compound; space group; system; method; remark; result
Zr3N; R-3c, no. 167; F interstitial; r2SCAN meta-GGA; -; "E_bind (single F interstitial) 4.02 eV; relaxation volume of one F interstitial 2.3 Å3; change in total magnetization of the cell upon insertion of one F atom 0.00 μ_B"
Pd3Sn4; C2/m; interstitial F; r2SCAN meta-GGA; -; "E_bind (single F interstitial) 2.44 eV; relaxation volume of one F interstitial 14.0 Å3; change in total magnetization of the cell upon insertion of one F atom 0.00 μ_B"
Hf2GeN; P63/mmc, no. 194; F interstitial; r2SCAN meta-GGA; -; "E_bind (single F interstitial) 2.21 eV; relaxation volume of one F interstitial 9.5 Å3; change in total magnetization of the cell upon insertion of one F atom 0.00 μ_B"
eta-carbide Ti3NiAl2C; -; F interstitial; r2SCAN meta-GGA; -; "E_bind (single F interstitial) 3.49 eV; relaxation volume of one F interstitial 1.5 Å3; change in total magnetization of the cell upon insertion of one F atom 0.00 μ_B"
NiZnSb; F-43m; interstitial F; DFT (PBEsol); -; "E_bind (single F interstitial) 0.82 eV; relaxation volume of one F interstitial 6.4 Å3; change in total magnetization of the cell upon insertion of one F atom 0.00 μ_B"
Nb3SiC; Cmcm, no. 63; F interstitial; r2SCAN meta-GGA; -; "E_bind (single F interstitial) 1.25 eV; relaxation volume of one F interstitial 8.7 Å3; change in total magnetization of the cell upon insertion of one F atom 0.00 μ_B"
Ti8C3N2; C2/m; interstitial F; r2SCAN meta-GGA; -; "E_bind (single F interstitial) 4.20 eV; relaxation volume of one F interstitial 2.7 Å3; change in total magnetization of the cell upon insertion of one F atom 0.00 μ_B"
L12 Cu3Ag; Pm-3m, no. 221; F interstitial; revTPSS; -; "E_bind (single F interstitial) 0.75 eV; relaxation volume of one F interstitial 12.0 Å3; change in total magnetization of the cell upon insertion of one F atom 0.00 μ_B"
Hf3Al3C5; P63/mmc; interstitial F; r2SCAN meta-GGA; -; "E_bind (single F interstitial) 1.29 eV; relaxation volume of one F interstitial 7.8 Å3; change in total magnetization of the cell upon insertion of one F atom 0.00 μ_B"
Cu3SbTe4; I-42m; interstitial F; r2SCAN meta-GGA; -; "E_bind (single F interstitial) 2.32 eV; relaxation volume of one F interstitial 3.9 Å3; change in total magnetization of the cell upon insertion of one F atom 0.00 μ_B"
Sr3Mg4Si4; Immm, no. 71; F interstitial; r2SCAN meta-GGA; -; "E_bind (single F interstitial) 4.68 eV; relaxation volume of one F interstitial 11.5 Å3; change in total magnetization of the cell upon insertion of one F atom 0.00 μ_B"
Dy2FeN3; Immm, no. 71; F interstitial; DFT (PBEsol); with one N atom pushed out of its site, may include the filling of a band; E_bind (single F interstitial) 1.43 eV